Simulation summary

At the HSE06 on r²SCAN+rVV10 geometries level, polar Pca2₁ HfO2 with cation-site fractions of 3.12% La and 3.12% V (mechanically free, single SQS configuration Hf30LaVO64, uniform polarization flip, spacer layers turn polar and polar layers turn into spacers) (remark: another path to the same state is lower) shows a theoretical E_gap (at the transition state) of 3.49 eV.

At the DFT-r2SCAN level, antipolar orthorhombic Pbca Hf0.5Zr0.5O2 (ε_xx = ε_yy = +3% referred to the polar phase's (101) plane, this phase's own lowest-energy orientation, one SQS realization, Hf16Zr16O64) (remark: not checked against measurements) shows a theoretical E_gap of 4.32 eV.

According to optB86b-vdW, a GaSe-type In2SeTe bilayer in AbbA CbbC stacking with the layers facing each other through their Te planes, each layer Te-In-In-Se from the interface outward (stacking written from the bottom layer up, anion sites capitalized) (remark: not checked against measurements) has a theoretical E_gap of 0.80 eV.

According to HSE06 on r²SCAN+rVV10 geometries, wurtzite GaN with Mg on 12.5% of the cation sites and W on 4.17% of the cation sites (stress-free, one quasi-random Ga40Mg6W2N48 cell, uniform polarization reversal through the layered hexagonal structure) has a theoretical E_gap (at the transition state) of 2.24 eV.